DFT (r2SCAN) run on Hf₃ZrPd₄Ge₄ in Pm, biaxially strained by -0.5% in the (001) plane finished: maximum first-shell Hf–neighbour separation r_max = 3.486 angstrom, perpendicular strain ε⊥ along the (001) normal = 0.386 %
DFT (r2SCAN) run on HfZr2Rh3 in Immm, -0.5% biaxial strain in the (001) plane finished: maximum first-shell Hf–neighbour separation r_max = 2.711 angstrom, perpendicular strain ε⊥ along the (001) normal = 0.492 %